First-principles data

## ZnInGaO<sub>4</sub> in R3m, tantalum at the gallium position (Ta<sub>Ga</sub>), ordered cell, defect charge +2, defect density 1e20 cm⁻³, scattering by free carriers not included
PBEsol (partly with r²SCAN force constants) + T-matrix and Boltzmann transport results
remark: the same calculation in r2SCAN missed its lab check on dopants that give free carriers; the defect's scattering is probably a little low; the real, disordered material conducts heat much less well
mean phonon-defect scattering rate τ⁻¹ at 0.5 THz from the force-constant perturbation V<sub>K</sub> alone: 0.013 ns⁻¹
mean phonon-defect scattering rate τ⁻¹ at 1 THz from the force-constant perturbation V<sub>K</sub> alone: 0.18 ns⁻¹
mean phonon-defect scattering rate τ⁻¹ at 1.5 THz from the force-constant perturbation V<sub>K</sub> alone: 0.86 ns⁻¹
mean phonon-defect scattering rate τ⁻¹ at 2 THz from the force-constant perturbation V<sub>K</sub> alone: 3.2 ns⁻¹
mean phonon-defect scattering rate τ⁻¹ at 3 THz from the force-constant perturbation V<sub>K</sub> alone: 41 ns⁻¹
mean phonon-defect scattering rate τ⁻¹ at 4 THz from the force-constant perturbation V<sub>K</sub> alone: 60 ns⁻¹

## germanium-doped Hf<sub>0.5</sub>Zr<sub>0.5</sub>O<sub>2</sub> in the polar Pca2_1 phase, Ge on 6.25% of cation sites, in-plane cell vectors of the polar phase's (111) plane scaled by -1% biaxial strain, own orientation of lowest energy, one special quasi-random Hf<sub>15</sub>Zr<sub>15</sub>Ge<sub>2</sub>O<sub>64</sub> cell
r²SCAN+rVV10 results
remark: not checked against measurements
shortest lattice parameter of the pseudocubic cell: 4.993 Å
intermediate pseudocubic lattice constant: 5.030 Å
longest pseudocubic lattice parameter: 5.261 Å

## dissociative electron capture by gaseous ZnHI to give ZnI + H⁻
B2GP-PLYP-D3(BJ)//ωB97X-D3(BJ) results
remark: not checked against measurements
thermochemical threshold at 0 K: 2.62 eV

## surface-hydroxylated m-HfO<sub>2</sub>(-111) (2.3 OH_t and 2.3 OH_br per nm²), O atom (in C9H21O3Ti; bonded to C and Ti) of the adsorbed product of the step O-H* + Ti(OiPr)4 → O-Ti(OiPr)3* + iPrOH, areal coverage of 0.76 per square nanometer
r²SCAN+rVV10 results
remark: the product may have lower forms
internuclear distance of the oxygen-carbon bond: 1.41 Å
internuclear distance of the oxygen-titanium bond: 1.80 Å
height relative to the topmost heavy atom of the surface before adsorption: 2.4 Å

## CoAl in Pm-3m, free-standing 0.4 nm thick (110) film, 2 atomic layers
PBEsol results
relaxed interlayer spacing d_1,2 (layers numbered from the top): 2.013 Å

## bare hexagonal La2O3(0001), O atom (in CH3O; bonded to C, and to 3 La of the surface; accepting an H bond from O) of reacted MeOH (split into CH3O (on La) and H (on La and O)), coverage 0.83 per nm²
PBEsol ΔSCF on r²SCAN+rVV10 geometries results
remark: its lab check passed, but had no case like this; other products may be lower; a little less sure, as it converged slowly
oxygen 1s ionisation energy referred to the adsorbate-free surface's vacuum level after calibration against a single measured line: 535.20 eV

## decomposition of N<sub>2</sub>H<sub>4</sub>* into NH<sub>2</sub>NH* and H* over Ir(111) with MeCp preadsorbed at 1.9 × 10¹⁴ cm⁻², surface cell area 1.61 nm²
harmonic transition-state theory on optB88-vdW//rev-vdW-DF2 results
remark: the same calculation in rev-vdW-DF2 missed its lab check on clean surfaces' barriers
200 °C forward rate constant, log10(k/s⁻¹): 5.3
300 °C forward rate constant, log10(k/s⁻¹): 6.4
400 °C forward rate constant, log10(k/s⁻¹): 7.3
log10 of the backward rate constant in site⁻¹ s⁻¹ at 300 °C and unit coverages: 5.4

## Si, substitutional oxygen dopant (O<sub>Si</sub>), zero net charge, vacancy-interstitial-type complex with oxygen off-center, concentration 1x10^20 cm^-3
PBEsol (partly with r²SCAN force constants) + T-matrix and Boltzmann transport results
remark: the same calculation in r2SCAN missed its lab check; from a small supercell, whose images affect the defect strongly
average phonon-defect scattering rate at 1 THz due to the mass difference only: 0.0059 ns⁻¹
average phonon-defect scattering rate at 1.5 THz due to the mass difference only: 0.031 ns⁻¹
average phonon-defect scattering rate at 2 THz due to the mass difference only: 0.11 ns⁻¹
average phonon-defect scattering rate at 3 THz due to the mass difference only: 1.1 ns⁻¹
average phonon-defect scattering rate at 4 THz due to the mass difference only: 6.2 ns⁻¹
average phonon-defect scattering rate at 6 THz due to the mass difference only: 16 ns⁻¹